Formula & System & Functional & Remark & O 1s XPS binding energy shift (initial-state approximation) referenced to the mean of all O sites in the defect-free film [eV] & O 1s binding energy shift in the initial-state approximation, relative to the same atom without the defect [eV] \\
\hline
low-density non-crystalline InGaZnO$_{4}$ (mass density 5.53 g/cm³) & O atom (bonded to 1 In, 2 Ga and 1 Zn; 3.97 Å from the defect) at an O vacancy holding two H (charge 0; as two H on metals; the missing O was bonded to 2 In and 1 Zn; nearest metals In at 2.0 Å, Zn at 2.1 Å, In at 2.1 Å, Zn at 3.6 Å and Zn at 3.6 Å) & DFT-r2SCAN & not checked against measurements; a learned potential made the glass; with the core hole its sign may differ & 0.04 & 0.10 \\